Calculated properties

gas-phase reaction SiH3(OCH2CF3) → SiH2 + CF3CH2OH | PBE0-D3(BJ) | magnitude of the imaginary vibrational frequency at the first-order saddle point: 1498 cm^-1 | interatomic distance between silicon and hydrogen in the transition state, for the bond that breaks: 1.635 Å | interatomic distance between silicon and oxygen in the transition state, for the bond that breaks: 1.905 Å | forming O-H bond length in the transition state: 1.249 Å
gas-phase reaction In(iPr)3 → InH(iPr)2 + propene | PBE0-D3(BJ) | magnitude of the imaginary vibrational frequency at the first-order saddle point: 918 cm^-1 | interatomic distance between carbon and hydrogen in the transition state, for the bond that breaks: 1.654 Å | interatomic distance between indium and carbon in the transition state, for the bond that breaks: 2.402 Å | forming In-H bond length in the transition state: 1.883 Å
gas-phase reaction AlH2I → AlH + HI | ωB97M-V | magnitude of the imaginary vibrational frequency at the first-order saddle point: 659 cm^-1 | interatomic distance between aluminum and hydrogen in the transition state, for the bond that breaks: 1.727 Å | interatomic distance between aluminum and iodine in the transition state, for the bond that breaks: 3.019 Å | forming I-H bond length in the transition state: 1.908 Å
the gas-phase reaction Nb(NtBu)(NEt2)3 + NH3 → Nb(NtBu)(NH2)(NEt2)2 + HNEt2 | PBE0-D3(BJ) | magnitude of the imaginary vibrational frequency at the first-order saddle point: 1270 cm^-1 | interatomic distance between nitrogen and hydrogen in the transition state, for the bond that breaks: 1.280 Å | interatomic distance between niobium and nitrogen in the transition state, for the bond that breaks: 2.316 Å | forming N-H bond length in the transition state: 1.301 Å | forming Nb-N bond length in the transition state: 2.290 Å
the gas-phase reaction MoBr4 + SiH4 → MoHBr3 + SiH3Br | PBE0-D3(BJ) | magnitude of the imaginary vibrational frequency at the first-order saddle point: 186 cm^-1 | interatomic distance between silicon and hydrogen in the transition state, for the bond that breaks: 1.718 Å | interatomic distance between molybdenum and bromine in the transition state, for the bond that breaks: 2.614 Å | forming Mo-H bond length in the transition state: 1.737 Å | forming Br-Si bond length in the transition state: 2.634 Å
gas-phase reaction MoCp(allyl)(CO)2 + H2 → MoCpH(CO)2 + propene | PBE0-D3(BJ) | magnitude of the imaginary vibrational frequency at the first-order saddle point: 1477 cm^-1 | length of the cleaving H-H bond at the saddle point: 1.001 Å | interatomic distance between molybdenum and carbon in the transition state, for the bond that breaks: 3.580 Å | forming C-H bond length in the transition state: 1.496 Å | forming Mo-H bond length in the transition state: 1.821 Å
gas-phase reaction Si(NMe2)3(O2CH) → SiH(NMe2)3 + CO2 | PBE0-D3(BJ) | magnitude of the imaginary vibrational frequency at the first-order saddle point: 335 cm^-1 | interatomic distance between carbon and hydrogen in the transition state, for the bond that breaks: 1.288 Å | interatomic distance between silicon and oxygen in the transition state, for the bond that breaks: 2.288 Å | forming Si-H bond length in the transition state: 1.725 Å
gas-phase reaction PH2(NEt2) → PH3 + EtN=CHMe | PBE0-D3(BJ) | magnitude of the imaginary vibrational frequency at the first-order saddle point: 904 cm^-1 | interatomic distance between carbon and hydrogen in the transition state, for the bond that breaks: 2.145 Å | interatomic distance between phosphorus and nitrogen in the transition state, for the bond that breaks: 1.610 Å | forming P-H bond length in the transition state: 1.429 Å